r2SCAN predicts that an iridium substitutional on cobalt in AlCoBe₄ (F-43m, No. 216) (1/8 substitution) has a ΔE_sub of -1.61 eV.
r2SCAN predicts that Ga₆PdRu₅ (C2/m, No. 12) has a mean density of states in a window of roughly ±0.4 eV centred on EF of 0.560 states/eV per atom.